Q: What does r²SCAN give for magnesium-doped GaN with a dopant concentration of 10^15.3 cm⁻³, annealed at 950 °C after growth at 950 °C, an anion share of 1 and a hydrogen partial pressure of 10^0 bar (remark: hydrogen from H2 or its compound with the anion, whichever gives it the lower chemical potential)?
A: The 300 K Fermi level is 0.282 eV and the acceptor ionisation energy is 0.218 eV.

Task: estimate the r²SCAN result for lithium-doped ZnO with a dopant concentration of 10^20 cm⁻³, annealed at 430 °C after growth at 1300 °C, an anion share of 1 and a hydrogen partial pressure of 10^−0.3 bar (remark: hydrogen from H2 or its compound with the anion, whichever gives it the lower chemical potential).
Answer: 300 K Fermi level 0.0654 eV, acceptor ionisation energy 0.234 eV, decimal logarithm of the solubility in atoms per cubic centimetre 21.21 and chemical-potential supersaturation -0.732 eV